Ruddlesden-Popper-type Sr4Ti3O10, (001) film at -2% biaxial strain, space group Cmce, the ideal Ruddlesden-Popper cell's axes a ≤ b
functional: PBEsol
remark: the same calculation in r2SCAN+rVV10 missed its lab check; r2SCAN+rVV10 missed a lab check of how strain shifts anatase's soft mode
frequency of the soft mode polarized along a: 124 1/cm
soft-mode frequency along the b axis: 124 1/cm
soft-mode frequency (E ∥ c): 191 1/cm
soft-mode fraction of the ionic dielectric constant along a: 0.16
fractional soft-mode contribution to ε_ion along b: 0.16
fraction of the c-axis ionic permittivity due to the soft mode: 0.42

anatase TiO2 with 1 B for Ti and 1 interstitial H in 8 formula units, lowest arrangement found, stress-free, space group P1, the ideal anatase cell's axes a ≤ b
functional: PBEsol
remark: the same calculation in r2SCAN+rVV10 missed its lab check; the cell is polar, so this may be a frozen ferroelectric's response
frequency of the soft mode polarized along a: 132 1/cm
soft-mode frequency along the b axis: 119 1/cm
soft-mode frequency (E ∥ c): 325 1/cm
soft-mode fraction of the ionic dielectric constant along a: 0.19
fractional soft-mode contribution to ε_ion along b: 0.22
fraction of the c-axis ionic permittivity due to the soft mode: 0.13